Computed values

CaMgAsO₄F in No. 15, Ge dopant on an As site, on 1 of 4 sublattice sites by r2SCAN meta-GGA -> net spin magnetisation per cell 1 μB, largest on-site spin moment 0.434 μB
Rb4CdP2 in R-3m, Si substituting for P, 1 in 8 by HSE06 hybrid DFT -> net spin magnetisation per cell 1 μB, largest on-site spin moment 0.192 μB
CuGeO3, neutral O vacancy (site 2 of 3) in a sheet, 30-atom cell by r2SCAN+rVV10 (remark: not the ground state) -> net spin magnetisation per cell 6 μB, largest on-site spin moment 0.688 μB
W₄MoO₁₂ in No. 139, vanadium dopant on a W site, on 1 of 8 sublattice sites by DFT (PBEsol) (remark: doubtful) -> net spin magnetisation per cell 4.281 μB
In₅GaTeSe₅ in No. 156, Cd dopant on a Ga site, on 1 of 4 sublattice sites by r2SCAN+D3(BJ) -> net spin magnetisation per cell 0.994 μB, largest on-site spin moment 0.088 μB
cotunnite HfO₂, As dopant on an O site (3-fold site), on 1 of 16 sublattice sites by r2SCAN meta-GGA -> net spin magnetisation per cell 1 μB, largest on-site spin moment 0.385 μB
Y₂LuScO₆ in No. 187, Cl dopant on an O site (next to 3 Lu), on 1 of 18 sublattice sites by WC (remark: doubtful) -> net spin magnetisation per cell 0.313 μB, largest on-site spin moment 0.073 μB
CoPdNi₂ in No. 187, Zn dopant on a Pd site, on 1 of 9 sublattice sites by N12 (remark: doubtful) -> net spin magnetisation per cell 27.68 μB